Calculated properties

formula & functional & remark & log10(k_rev/s⁻¹) at 300 °C, per site at unit coverages \\
\hline
*SiH2Cl → *SiH2 + *Cl over Rh(211) & harmonic transition-state theory on optB88-vdW//rev-vdW-DF2 & the same calculation in rev-vdW-DF2 missed its lab check on barriers & 6.4 \\